{"formula": "monoclinic Rb2SrZn2Se4", "sg": "C2/m", "xc": "r²SCAN+rVV10 shifted to the HSE06 gap", "refractive index at 9° from [001] at a wavelength of 589 nm": 2.25, "index of refraction along b at a wavelength of 589 nm": 2.30, "refractive index nearly perpendicular to (100) at a wavelength of 589 nm": 2.30}
{"formula": "BiAuSeS", "sg": "R3m", "xc": "r²SCAN+rVV10 shifted to the HSE06 gap", "RI at 589 nm (polarization ⊥ c)": 3.63, "index of refraction along c at a wavelength of 589 nm": 3.62}